Calculated properties

r2SCAN meta-GGA gives HfZrBiP [P-3m1] a distance between the nearest hafnium and phosphorus atoms of 2.58 Å, a distance between the nearest zirconium and phosphorus atoms of 2.60 Å and a distance between the nearest hafnium and bismuth atoms of 3.01 Å.
r2SCAN with spin–orbit coupling predicts that SrAg2V4O12 [P4/nbm] has a spin splitting ΔE_VB of 0.00 meV, a valence-band spin-splitting constant of 0.00 eV Å, a conduction-electron spin splitting of 0.00 meV and a spin-splitting coefficient α_CB of 0.00 eV Å.
r2SCAN+rVV10 shifted to the HSE06 gap predicts that SeI3 [C2/m] has a refractive index for 589 nm light polarised at an angle of 49° to the a-axis of 2.51, a refractive index at 589 nm at 40° to the c axis of 4.05 and an index of refraction for b-polarized light (589 nm) of 5.97.
r2SCAN meta-GGA predicts that TiPdZn6 [P4/mmm] has an unscreened intraband plasma energy of 4.79 eV, a minimum unscreened plasma energy over polarizations of 3.26 eV, a lowest bulk plasmon energy of 14.09 eV, a solar-weighted absorptance of an optically thick sample of 40 %, a visible transmittance T_vis at a film thickness of 10 nm of 19 % and a spectral extent of optical hyperbolicity of 0.00 eV.
r2SCAN meta-GGA predicts that Mn3Co2 [R-3m] has an incompressibility of 123 GPa.
r2SCAN meta-GGA predicts that Mg5RhIr2 [Pbam] has an ε″ (interband, 3 eV) of 8.8 and an ε″ (interband, 5 eV) of 5.4.
r2SCAN meta-GGA predicts that NaAg(CO3)2 [R-3] has a hole effective mass in the ab plane of 2.8 m_e.
r2SCAN meta-GGA gives Sr2EuAmO6 [P2_1/c] a net magnetization of 0.76 T.